r2SCAN+rVV10, under hydrostatic pressure run on Ba2AsBr (space group #166) finished: hydrostatic bulk modulus = 29 GPa
evGW0 from PBE run on YScCl3 (space group C2/m) finished: evGW0 direct band gap = 1.54 eV
rev-vdW-DF2 run on scandium oxide chloride (space group #166) finished: magnetization M = 0.0 μ_B/atom
r2SCAN run on AlB2-type BaGa2 finished: magnetization M = 0.0 μ_B/atom
r2SCAN+D4, averaged at 300 K run on AgHgSBr (space group #51) finished: avg. mh* = 1.68 m_0
r2SCAN run on G-phase Sc6Ni7Al16 finished: E_f = -0.6 eV per atom
r2SCAN+rVV10 run on Th2Sb3Se (space group #99) finished: crystal density = 8.93 g/cm^3, E_coh = 5.19 eV per atom, electronic density of states at the Fermi level N(EF) = 0.205 per eV per atom
r2SCAN+rVV10 run on infinite-layer SrFeO2 (space group P4/mmm) finished: m*_DOS,e = 0.50 m_0, effective electron mass mn* in the direction of lowest mass = 0.15 m_0, effective electron mass mn* in the direction of largest mass = 0.93 m_0, energy separation to the next conduction band at the CBM = 1.34 eV, valence-band DOS effective mass = 5.48 m_0, hole effective mass in the lightest direction = 0.54 m_0
r2SCAN+rVV10 run on HgAs2O6 (space group P-31m) finished: magnetization M = 0.0 μ_B/atom
PBEsol with the coupling to phonons run on HfZrTc4 (space group #216) finished: Sommerfeld coefficient = 37.97 mJ/(mol K²)
r2SCAN+rVV10 run on Cd2SeCl2 (space group P3m1) finished: crystal density = 4.79 g/cm^3, E_compound − E_competing phases = 144 meV per atom, E_coh = 2.60 eV per atom
r2SCAN run on InHf4N3 (space group #194) finished: crystal density = 12.79 g/cm^3, E_compound − E_competing phases = 6 meV per atom, E_coh = 6.80 eV per atom, electronic density of states at the Fermi level N(EF) = 0.22 per eV per atom
HSE06 run on BaHgF4 (space group #166) finished: theoretical bandgap = 4.2 eV
HSE06+D3 run on Li2ThP2 (space group #164) finished: theoretical bandgap = 1.6 eV
r2SCAN+D4 run on Ge4TeSe3 (space group P3m1) finished: magnetization M = 0.0 μ_B/atom
r2SCAN run on Cs4LuSc3O8 (space group P1) finished: magnetization M = 0.0 μ_B/atom